First-principles data

HSE06 hybrid DFT predicts that ZnCa in Pnma, #62 has a volume of 27.5 Å³/atom. r2SCAN meta-GGA gives Cu2RhAl3 in P4/mmm a volume of 13.0 Å³/atom.